[PBE+D3(BJ)] LiAsO2 (R-3m): harmonic average of the effective mass of holes over crystal directions = 0.981 m_0, VRH shear modulus G = 56.78 GPa, Hill Young's modulus EH = 143.7 GPa, single-crystal elastic constant C11 = 217.2 GPa, single-crystal elastic constant C12 = 75.58 GPa
[TPSS] GaAlAs2 (Cm), +1.6% uniaxial strain along [100]: harmonic average of the effective mass of holes over crystal directions = 0.172 m_0